{"compound": "NbAuAl", "space_group": "P-6m2", "system": "Ge substituting for Al, 1 in 12", "method": "HSE06", "D(E) averaged from about 0.4 eV below to about 0.4 eV above EF [states/eV per atom]": 0.461}
{"compound": "(010)-oriented Mg2GaGe surface", "space_group": "P21/m", "system": "7.9 Å slab", "method": "AM05", "remark": "doubtful: it includes the strain energy of another functional's geometry", "surface formation energy [J m⁻²]": 0.87}
{"compound": "Ti3MoC4", "space_group": "C2/m", "system": "(010) surface, 4.6 Å film", "method": "r²SCAN", "D(E) averaged from about 0.2 eV below to about 0.2 eV above EF [states/eV per atom]": 0.494}
{"compound": "Pt2AuCu", "space_group": "P63/mmc", "system": "(11-20) surface, 5.5 Å film", "method": "PET-MAD-S 1.6 (machine-learned potential)", "surface formation energy [J m⁻²]": 1.87}
{"compound": "PdSiS3", "space_group": "C2/m", "system": "substitutional Sb impurity at the Pd site, 1 out of 6", "method": "TPSS", "remark": "doubtful: the moment doesn't fit the electron count, so bands are partly filled on this k-mesh", "total magnetic moment per cell [μ_B]": 0.869, "largest atomic spin magnetic moment [μ_B]": 0.391}
{"compound": "Sn3Si3Ge8", "space_group": "Cm", "method": "PBEsol", "mixing enthalpy with respect to C2/m Sn3Ge4 and C2/m Si3Ge4 [meV per atom]": 24.48}
{"compound": "(110)-oriented CdSbSe2I surface", "space_group": "C2/m", "system": "7.9 Å slab", "method": "PBEsol", "EA [eV]": 4.26}
{"compound": "(001)-oriented UWC2 surface", "space_group": "Pnma", "system": "11.0 Å slab", "method": "r²SCAN", "surface formation energy [J m⁻²]": 3.15}
{"compound": "ordered Sn0.5Ge0.5Se", "space_group": "P21/c", "method": "r2SCAN+rVV10", "effective mass of electrons [m_0]": 0.30}
{"compound": "(10-10)-oriented ordered Sc0.5Ga0.5N surface", "space_group": "R-3m", "system": "5.4 Å slab", "method": "sX-LDA", "remark": "doubtful: it includes the strain energy of another functional's geometry", "surface formation energy [J m⁻²]": 1.93}
{"compound": "MgCu2In", "space_group": "P63/mmc", "method": "r2SCAN+rVV10", "D(E) averaged from about 0.4 eV below to about 0.4 eV above EF [states/eV per atom]": 0.266}
{"compound": "Ba3LaAg4", "space_group": "P4/mmm", "system": "neutral Ba antisite on the La site, 32-atom supercell, elemental reference states", "method": "HSE06", "remark": "doubtful: it includes the strain energy of another functional's geometry", "E_form [eV]": 0.27}
{"compound": "ScZr2Au6", "space_group": "C2/m", "system": "neutral Sc-on-Au antisite (next to 5 Au, 3 Sc and 2 Zr), 27-atom cell", "method": "r²SCAN", "average outward breathing displacement of the defect's nearest neighbours [angstrom]": 0.047, "greatest distance moved by any host atom [angstrom]": 0.318}
{"compound": "Ta3Mo5", "space_group": "Im-3m", "method": "r²SCAN", "Poisson's ratio (Voigt–Reuss–Hill average)": 0.327, "polycrystalline P-wave velocity [km s⁻¹]": 5.410, "S-wave velocity of the polycrystalline material [km s⁻¹]": 2.741, "θD from elastic constants [K]": 360.2}
{"compound": "Ti12Cu3Ni", "space_group": "I4/mmm", "method": "SG4", "D(E) averaged from about 0.4 eV below to about 0.4 eV above EF [states/eV per atom]": 1.101}
{"compound": "CaBSi", "space_group": "P-6m2", "system": "(11-20) surface, 10.6 Å film", "method": "r²SCAN", "D(E) averaged from about 0.2 eV below to about 0.2 eV above EF [states/eV per atom]": 0.384}
{"compound": "Au13Cu2", "space_group": "P-1", "system": "substitutional In impurity at the Au site (site 6 of 7), 1 out of 26", "method": "r²SCAN", "energy of substitution [eV]": -0.53}
{"compound": "(100)-oriented Sr2Ti2Bi2OF2 surface", "space_group": "I4/mmm", "system": "4.1 Å slab", "method": "HISS+SOC", "theoretical energy gap [eV]": 0.47}
{"compound": "BaCaSnAsP", "space_group": "Cmc21", "method": "HSEsol", "theoretical energy gap [eV]": 1.01}
{"compound": "VSn", "system": "(10-11)-oriented film, ~8 Å thick, outermost Sn replaced by Ge", "method": "PBEsol", "electron work function [eV]": 4.41}
{"compound": "kesterite Cu2ZnSnS4", "system": "substitutional Ca impurity at the Sn site, 1 out of 4", "method": "r2SCAN+D3(BJ)-ATM", "theoretical largest energy gap near the Fermi level [eV]": 0.611, "theoretical E_LUMO − E_HOMO [eV]": 0.000}
{"compound": "Pd4Au3Al", "space_group": "I4/mmm", "system": "(100) surface, 6.1 Å film", "method": "r²SCAN", "electron work function [eV]": 5.10}
{"compound": "MgZr3N4", "space_group": "I4/mmm", "method": "MACE-MPA-0 (machine-learned potential)", "Hill shear modulus [GPa]": 134.1, "isotropic Young's modulus in the Voigt–Reuss–Hill (VRH) scheme [GPa]": 331.4, "C11 [GPa]": 400.4, "C12 [GPa]": 120.5, "C13 [GPa]": 114.4, "C33 [GPa]": 380.1}
{"compound": "(11-20)-oriented RuNi3Cu2 surface", "space_group": "P3m1", "system": "6.3 Å slab", "method": "r²SCAN", "magnetic moment per atom [Bohr magnetons per atom]": 0.52}
{"compound": "In2AlGa5As6Sb2", "space_group": "P3m1", "system": "far pair", "method": "PBE0", "theoretical largest energy gap near the Fermi level [eV]": 0.883, "theoretical E_LUMO − E_HOMO [eV]": 0.883}
{"compound": "(100)-oriented RhCo2 surface", "space_group": "P4/nmm", "system": "3.9 Å slab", "method": "HSE06", "magnetic moment per atom [Bohr magnetons per atom]": 1.70}
{"compound": "(100)-oriented ordered Ga0.2Al0.8N surface", "space_group": "I-4", "system": "10.4 Å slab", "method": "PBEsol+D3(BJ)", "EA [eV]": 4.99}
{"compound": "Na2CS3", "space_group": "C2/c", "system": "Mg substituting for Na, 1 in 12", "method": "HSE06", "theoretical largest energy gap near the Fermi level [eV]": 2.105, "theoretical E_LUMO − E_HOMO [eV]": 0.000}
{"compound": "MgZrPd2", "system": "(110)-oriented film, thickness ≈ 9 Å", "method": "HSE06", "remark": "doubtful", "D(E) averaged from about 0.2 eV below to about 0.2 eV above EF [states/eV per atom]": 0.542}
{"compound": "YRuP", "space_group": "P-62m", "system": "neutral missing Ru atom, 27-atom supercell, elemental reference states", "method": "vdW-DF3-opt1", "remark": "doubtful: it includes the strain energy of another functional's geometry", "E_form [eV]": 1.00}
{"compound": "Mg2CdZn5O8", "space_group": "P3m1", "system": "neutral Zn vacancy (site 1 of 5), 64-atom cell", "method": "r2SCAN-L", "remark": "doubtful: the moment doesn't fit the electron count, so bands are partly filled on this k-mesh", "total magnetic moment per cell [μ_B]": 1.755, "largest atomic spin magnetic moment [μ_B]": 0.411}
{"compound": "ZrNiZn3", "space_group": "P-1", "system": "substitutional Cd impurity at the Zn site (6-fold site), 1 out of 18", "method": "r²SCAN", "energy of substitution [eV]": 0.48}